{"compound": "amorphous Ga2O3", "system": "one Kr atom, at one cell's bottleneck, in a ring of 6 Ga and 6 O atoms, centred 1.16 Å from the nearest atom of the undisturbed glass, closest contact Kr to O 2.64 Å, at the transition state", "method": "r2SCAN+rVV10", "remark": "a learned potential made the glass; bonds of the glass change; a lower path may be missing", "highest harmonic frequency from the guest-only partial Hessian [cm⁻¹]": 200, "2nd highest harmonic frequency of the guest (host atoms fixed) [cm⁻¹]": 150}
{"compound": "an extra Ni atom in amorphous Zr2Al2O7", "system": "mean over cells' lowest sites", "method": "DD-PBE0 on r2SCAN geometries", "remark": "not checked against measurements; a learned potential made the glass", "ε(3+/2+) − E_v [eV]": 1.17, "ε(2+/+) − E_v [eV]": 3.76}
{"compound": "vitreous As2Se3", "system": "one HF molecule, site of lowest insertion energy in one supercell, nearest atom of the unperturbed glass 2.92 Å from its center, tightest contact H–Se 2.23 Å", "method": "r2SCAN+rVV10", "remark": "not checked against measurements; a learned potential made the glass", "E(host + dissolved gas) − E(host) − E(free gas) [eV]": -0.53, "zero-point correction to the dissolution energy [eV]": 0.04}
{"compound": "β-Si3N4(0001) with 6.0 NH2 and 6.0 NH per nm²", "system": "band of the antisymmetric Si-N stretch of NH bonded to two Si (one mode per cell) at the reacting site after the step N-H* + Hf(NMe2)4 → N-Hf(NMe2)3* + HNMe2, 1.5 nm² cell", "method": "rev-vdW-DF2", "remark": "not checked against measurements; the product may have lower forms", "IR intensity per cell with the field normal to the surface [km/mol]": 1.9}